Within r2SCAN+rVV10, H2O adsorbed on a full inhibitor layer of 3-hexyne (bound by hexyne + H* → C6H11*; 2.7 per nm²) on amorphous MoO3 with 4.1 OH per nm² (a model of molybdenum's native oxide) (1.46 nm² cell) (remark: one patch of a glass that a learned potential made) is found to have a shortest adsorbate–surface O–Mo distance (O of the adsorbate, Mo of the surface) of 2.33 Å, a shortest adsorbate–surface H–O distance (H of the adsorbate, O of the surface) of 1.82 Å and a net Bader charge of the adsorbed molecule of 0.05 e.